Computed values

pristine (110) surface of rutile SnO₂, ordered monolayer of the carboxylic acid C3H6O2 (R-COOH → RCOO* + H*, R = ethyl, H* on a surface anion), areal density 3.11 nm⁻², 2-molecule supercell by optB88-vdW on rev-vdW-DF2 geometries (remark: not checked against measurements; sensitive to the slab's thickness) -> energy of reaction per attached molecule starting from the unfunctionalised substrate and the gas (negative if downhill) -2.60 eV
adsorbate-free Ta(110) surface, ordered monolayer of the carboxylic acid C13H23F3O2 (R-COOH → RCOO* + ½ H2, R = 12,12,12-trifluorododecyl), areal density 3.26 nm⁻², 1-molecule supercell by rev-vdW-DF2 (remark: not checked against measurements; a carboxylate has bent over, and binds through its carbon too) -> energy of reaction per attached molecule starting from the unfunctionalised substrate and the gas (negative if downhill) -4.71 eV, ΔE_rxn per unit area (vs uncoated surface + gas, negative if exothermic) -15.3 eV/nm²
bare NiAl(110) surface, ordered monolayer of the alcohol C12H26O (R-OH → RO* + ½ H2, R = dodecyl), areal density 3.46 nm⁻², 2-molecule supercell by rev-vdW-DF2 (remark: not checked against measurements) -> energy of reaction per attached molecule starting from the unfunctionalised substrate and the gas (negative if downhill) -1.81 eV, ΔE_rxn per unit area (vs uncoated surface + gas, negative if exothermic) -6.3 eV/nm², Φ_bare 4.89 eV
bare TiN(100) surface, ordered monolayer of the sulfonic acid C18H38O3S (R-SO3H → RSO3* + ½ H2, R = octadecyl), areal density 3.2 nm⁻², 2-molecule supercell by rev-vdW-DF2 (remark: not checked against measurements) -> energy of reaction per attached molecule starting from the unfunctionalised substrate and the gas (negative if downhill) -4.06 eV, ΔE_rxn per unit area (vs uncoated surface + gas, negative if exothermic) -13.0 eV/nm², Φ_bare 3.19 eV
clean (001) surface of monoclinic HfO₂, ordered monolayer of the carboxylic acid C13H23F3O2 (R-COOH → RCOO* + H*, R = 12,12,12-trifluorododecyl, H* on a surface anion), areal density 2.53 nm⁻², 2-molecule supercell by optB88-vdW on rev-vdW-DF2 geometries (remark: not checked against measurements; the surface may rebuild to a lower form; includes a rearrangement of the surface) -> energy of reaction per attached molecule starting from the unfunctionalised substrate and the gas (negative if downhill) -3.94 eV
bare RuAl(110), ordered monolayer of the sulfonic acid C4H10O3S (R-SO3H → RSO3* + ½ H2, R = butyl), 3.19 molecules per nm², 2 per cell by optB88-vdW on rev-vdW-DF2 geometries (remark: not checked against measurements; r2SCAN+rVV10's magnetism here may be an artefact) -> energy of reaction per attached molecule starting from the unfunctionalised substrate and the gas (negative if downhill) -2.13 eV
clean (1̄11) surface of monoclinic ZrO₂, ordered monolayer of the amine C10H6F17N (R-NH2 → RNH2*, R = 1H,1H,2H,2H-perfluorodecyl), areal density 2.25 nm⁻², 1-molecule supercell by optB88-vdW on rev-vdW-DF2 geometries (remark: not checked against measurements) -> energy of reaction per attached molecule starting from the unfunctionalised substrate and the gas (negative if downhill) -2.53 eV
bare Al(111), ordered monolayer of the phosphonic acid C6H2F5O3P (R-PO(OH)2 → RPO3H* + ½ H2, R = pentafluorophenyl), 2.9 molecules per nm², 1 per cell by rev-vdW-DF2 (remark: not checked against measurements; a thicker slab binds a little more weakly) -> energy of reaction per attached molecule starting from the unfunctionalised substrate and the gas (negative if downhill) -2.70 eV, ΔE_rxn per unit area (vs uncoated surface + gas, negative if exothermic) -7.8 eV/nm²
adsorbate-free Rh(111) surface, ordered monolayer of the thiol C11H22S (R-SH → RS* + ½ H2, R = undec-10-enyl), areal density 4.6 nm⁻², 2-molecule supercell by r2SCAN+rVV10 on rev-vdW-DF2 geometries (remark: not checked against measurements) -> energy of reaction per attached molecule starting from the unfunctionalised substrate and the gas (negative if downhill) -2.99 eV, Φ_bare 5.25 eV
adsorbate-free Nb(110) surface, ordered monolayer of the phosphonic acid C12H27O3P (R-PO(OH)2 → RPO3H* + ½ H2, R = dodecyl), areal density 3.72 nm⁻², 2-molecule supercell by rev-vdW-DF2 (remark: not checked against measurements) -> energy of reaction per attached molecule starting from the unfunctionalised substrate and the gas (negative if downhill) -4.05 eV, ΔE_rxn per unit area (vs uncoated surface + gas, negative if exothermic) -15.1 eV/nm², Φ_bare 4.70 eV
Si(111), with one OH on each top Si atom, ordered monolayer of the aminosilane C14H16F17NSi (O-H* + R-SiMe2(NMe2) → O-SiMe2R* + HNMe2, R = 1H,1H,2H,2H-perfluorodecyl), areal density 2.23 nm⁻², 2-molecule supercell by r2SCAN+rVV10 on rev-vdW-DF2 geometries (remark: not checked against measurements) -> energy of reaction per attached molecule starting from the unfunctionalised substrate and the gas (negative if downhill) -1.59 eV
adsorbate-free Ag(111) surface, ordered monolayer of the alkyne C14H26 (R-C≡CH → RCC* + ½ H2, R = dodecyl), areal density 5.56 nm⁻², 2-molecule supercell by rev-vdW-DF2 (remark: not checked against measurements) -> energy of reaction per attached molecule starting from the unfunctionalised substrate and the gas (negative if downhill) -1.00 eV, ΔE_rxn per unit area (vs uncoated surface + gas, negative if exothermic) -5.6 eV/nm², Φ_bare 4.77 eV
unpassivated θ-TaN(0001), Ta-terminated, ordered monolayer of the phosphonic acid C8H19O3P (R-PO(OH)2 → RPO3H* + ½ H2, R = octyl), areal density 3.36 nm⁻², 1-molecule supercell by r2SCAN+rVV10 on rev-vdW-DF2 geometries (remark: not checked against measurements; the uncoated surface has a lower, rebuilt form; a packing that reacted further is lower, so the layer may not last) -> energy of reaction per attached molecule starting from the unfunctionalised substrate and the gas (negative if downhill) -3.64 eV
clean α-Al₂O₃(11̄02) surface, ordered monolayer of the sulfonic acid C12H26O3S (R-SO3H → RSO3* + H*, R = dodecyl, H* on a surface anion), areal density 2.74 nm⁻², 2-molecule supercell by rev-vdW-DF2 (remark: not checked against measurements) -> energy of reaction per attached molecule starting from the unfunctionalised substrate and the gas (negative if downhill) -4.17 eV, ΔE_rxn per unit area (vs uncoated surface + gas, negative if exothermic) -11.4 eV/nm²
adsorbate-free Mo(110) surface, ordered monolayer of the thiol C6H6S (R-SH → RS* + ½ H2, R = phenyl), areal density 4.09 nm⁻², 2-molecule supercell by r2SCAN+rVV10 on rev-vdW-DF2 geometries (remark: not checked against measurements; a ring has leant over, and binds through its carbons) -> energy of reaction per attached molecule starting from the unfunctionalised substrate and the gas (negative if downhill) -3.00 eV
adsorbate-free Ir(111) surface, ordered monolayer of the carboxylic acid C12H24O3 (R-COOH → RCOO* + ½ H2, R = 11-hydroxyundecyl), areal density 5.24 nm⁻², 1-molecule supercell by r2SCAN+rVV10 on rev-vdW-DF2 geometries (remark: not checked against measurements; a thicker slab probably binds a little more strongly) -> energy of reaction per attached molecule starting from the unfunctionalised substrate and the gas (negative if downhill) -1.81 eV